First-principles data

- Ga5InSr5 (P-6m2), neutral Ga interstitial, 33-atom cell, from the pure elements: hybrid DFT (HSE06) (remark: doubtful: it includes the strain energy of another functional's geometry) defect formation energy 1.16 eV
- Zr3InN2 (P63/mmc), neutral N vacancy, 36-atom cell, from the pure elements: hybrid DFT (HSE06) (remark: doubtful: it includes the strain energy of another functional's geometry) defect formation energy 3.52 eV
- ScPt6Al (P4/mmm), neutral B interstitial, 32-atom cell, from the pure elements: DFT (PBEsol) defect formation energy -0.22 eV
- NbIrNi4 (F-43m), neutral Ir vacancy, 24-atom cell, from the pure elements: DFT (PBEsol) defect formation energy 2.81 eV
- La2Cl5At (Pm), neutral Cl-on-At antisite, 32-atom cell, from the pure elements: r2SCAN+D3(BJ)-ATM (remark: doubtful: it includes the strain energy of another functional's geometry) defect formation energy -1.31 eV
- In5Al2As6Sb (Cm), neutral In-on-Al antisite (next to 4 As), 28-atom cell, from the pure elements: SevenNet-l3i5 (machine-learned potential) defect formation energy 0.48 eV
- Pd4Sb4Zr3 (I-42m), neutral Sb vacancy (site 1 of 2), 33-atom cell, from the pure elements: r2SCAN+D3(BJ) (remark: doubtful: it includes the strain energy of another functional's geometry) defect formation energy 4.95 eV
- CuInAl4O8 (F-43m), neutral Al vacancy, 28-atom cell, from the pure elements: hybrid DFT (HSE06) (remark: doubtful: it includes the strain energy of another functional's geometry) defect formation energy 8.34 eV
- MnMo5Nb6 (Immm), neutral Mo vacancy (site 3 of 3), 24-atom cell, from the pure elements: hybrid DFT (HSE06) (remark: doubtful: it includes the strain energy of another functional's geometry) defect formation energy 2.99 eV
- Ge4N8SiSn (I-4), neutral N vacancy (next to 2 Ge and 1 Si), 28-atom cell, from the pure elements: r2SCAN+D3(BJ)-ATM defect formation energy 3.55 eV
- Mn2O6SnZn (R3), neutral Mn vacancy (site 1 of 2), 40-atom cell, from the pure elements: hybrid DFT (HSE06) (remark: doubtful: it includes the strain energy of another functional's geometry) defect formation energy 5.33 eV
- antiperovskite CFe3Zn, neutral Fe vacancy, 35-atom cell, from the pure elements: DFT (PBEsol) defect formation energy 1.55 eV